| Formula | Case | Method | Lowest Wiberg bond order from Bi to the ligand's carbonyl O | Highest Wiberg bond order from Bi to the ligand's carbonyl O | Lowest Bi–O(H2O) WBI | Largest Bi–O(water) Wiberg bond index |
|---|---|---|---|---|---|---|
| [Bi(C5H7O2)(H2O)6]²⁺ in aqueous solution | square antiprismatic, singlet, ligand bound by 2 carbonyl O; ligand, in any protonation state: acetylacetonate | ωB97M-V/SMD//B3LYP-D4 with no outer waters | 0.37 | 0.40 | 0.13 | 0.23 |